Calculated properties

CCSD(T)//ωB97X-D3(BJ) run on S⁻ production by DEA to gas-phase WSF3 with WF3 as the neutral fragment (remark: not checked against measurements; some of this molecule's thresholds have a large triples correction; a ground state's spin is unsure) finished: thermochemical threshold energy at 0 K = 2.88 eV
r2SCAN meta-GGA run on c-In2O3, molybdenum substitutional on indium (Mo_In), on the 24d site with 6 O neighbours at a mean 2.19 Å (remark: a lower state may be missing; the spin is unsure) finished: unpaired electrons (charge +3) = 0.0, unpaired electrons (charge +2) = 1, unpaired electrons (charge +1) = 2, local moment on the Mo atom (charge +2, in its PAW sphere) = 0.84 μB, local moment on the Mo atom (charge +1, in its PAW sphere) = 1.69 μB
r2SCAN+rVV10 run on α-cristobalite SiO2(101) surface with 2.4 OSi(CH3)3 and 2.4 OH groups per nm², C atom (in a molecule with no bond to the surface; bonded to 3 H and O) of intact adsorbed MeOH, coverage 0.61 per nm² (remark: one of several forms of this termination) finished: bond length C-H = 1.09 Å, bond length C-O = 1.43 Å, height above the adsorbate-free surface's top heavy atom = -1.3 Å
PBE0-D3(BJ)//ωB97X-D3(BJ) run on gas-phase dissociative ionization e⁻ + Ge(SiMe3)Cl3 → GeCl3 + SiMe3⁺ + 2 e⁻ (remark: not checked against measurements) finished: thermochemical threshold energy at 0 K = 9.56 eV
B2GP-PLYP-D3(BJ)//ωB97X-D3(BJ) run on the gas-phase dissociative electron attachment e⁻ + AsFBr2 → AsFBr⁻ + Br (remark: not checked against measurements; a ground state's spin is unsure) finished: thermochemical threshold energy at 0 K = 1.17 eV
B3LYP-D4/C-PCM run on fourth intermediate in the aqueous cleavage of the Zr-O bond of ZrF3-OZr(OH)3 (a cluster model of ZrO2) by H2O2 (keeping its O-O bond), 3 further explicit waters, etchant at 1 mol/L, a path on which the metal first binds the new group; at this point: with the bond whole and a new group other than water on the metal finished: Zr-O distance (bond to the leaving group) = 2.379 Å
a collision-limit estimate on CCSD(T)//PBE0-D3(BJ) run on gas-phase reaction CoCp(CO)(NH3) → CoCp(NH3) + CO (remark: not checked against measurements; a ground state's spin is unsure; the program warned about an electronic state) finished: log10 of an upper bound on the high-pressure rate constant in s⁻¹ (200 °C) = 3.9, log10 of an upper bound on the high-pressure rate constant in s⁻¹ (300 °C) = 6.2, log10 of an upper bound on the high-pressure rate constant in s⁻¹ (400 °C) = 7.8
LAK on r2SCAN geometries run on low-density a-InGaZnO4 (ρ = 5.24 g/cm³), Ga atom (neighbours O at 1.89, 1.92 and 2.02 Å; H at 1.53 Å; nearest metal In at 3.04 Å; 1.53 Å from the defect) at interstitial H (charge -1; as H on metal; nearest metals Ga at 1.5 Å, Ga at 2.8 Å, Zn at 3.0 Å, Ga at 3.1 Å and Zn at 3.7 Å) (remark: such values missed their lab check; a learned potential made the glass; usually not the lowest form at this charge; the sign means little, as η is near 1) finished: quadrupole coupling C_Q of ⁷¹Ga = -46.4 MHz, field-gradient asymmetry η = 0.92
rev-vdW-DF2 run on dissociation of adsorbed Al(CH3)2Cl into adsorbed Al(CH3)Cl and CH3 on the Al-terminated Al3Ta(110) surface (remark: this method puts whole depositions too far uphill) finished: reaction energy (each species adsorbed separately) = 0.25 eV
ωB97M-V//r2SCAN+rVV10 run on (001) surface of SnF4, reaction SnCl4* → Sn vacancy + SnCl4(g) at a top Sn atom (originally bonded to 6 F), 1.65 nm² cell (remark: not checked against measurements; a state may be metastable) finished: desorption energy of the etch product = 1.82 eV
B3LYP-D4/C-PCM with no outer waters run on [VO(OH)3(H2O)]⁻(aq), distorted trigonal bipyramidal, doublet finished: highest harmonic wavenumber = 3820 cm-1
HSE06 hybrid DFT run on Si2N2O (space group Cmc2_1), aluminum–hydrogen complex (Al_Si–H_i), charge -1, spin 1/2, about C1 symmetry, nucleus: N with 2 Si at 1.68 Å and 1 Al at 1.84 Å, 2.46 Å from the atom with the most spin (remark: this charge is never the stable one; the sign means little, as η is near 1) finished: quadrupole coupling eQVzz/h of ¹⁴N = -1.47 MHz, field-gradient asymmetry η = 0.94